First-principles data

| Compound | System | Theory | Remark | Surface energy (mean of both faces) [J/m²] | Energy relative to the bulk monoclinic (P21/c) phase [meV per cation] | Magnitude of the difference between its faces' vacuum levels [eV] |
|---|---|---|---|---|---|---|
| a free-standing (-111) film of 4 cation layers cut from monoclinic (P21/c) Hf0.5Zr0.5O2 | Hf and Zr in alternate planes, bare | r2SCAN on r2SCAN+rVV10 geometries | not checked against measurements | 1.20 | 410.1 | 0.00 |